First-principles data

formula, space group, functional, remark, energy of mixing from BaSe and PbSe in the Fm-3m structure [meV/atom]
Ba3PbSe4, Pm-3m, DFT (LDA), doubtful: the cell and its end members may not have kept one structure, 26.20
BaPb3Se4, Pm-3m, WC, doubtful: it includes the strain energy of another functional's geometry, 22.53